With PBE, we obtain for Sn substituting for Sb in rhombohedral Sb (R-3m) (under +1.5% of biaxial strain in the (0001) plane, 1 in 32) a density of states within about 0.4 eV of the Fermi level of 0.274 states/eV per atom. Calculations on Nb replacing Ta (Nb_{Ta}) in TaMo (Cmmm, #65) (1 in 16) with PBEsol yield a substitution energy of 0.03 eV. With r2SCAN, we obtain for a (100) surface slab of Ta4NbC5 (about 9 Å thick ({211} on the underlying cubic axes), with Hf for the outermost Ta) a density of states within about 0.2 eV of the Fermi level of 0.371 states/eV per atom. Calculations on neutral Te on the Se site (Te_{Se}) in WMoSe2Te2 (P-6m2, #187) (24-atom cell) with r2SCAN+rVV10 yield a calculated widest gap near the Fermi level of 0.592 eV and a calculated gap between filled and empty levels of 0.592 eV.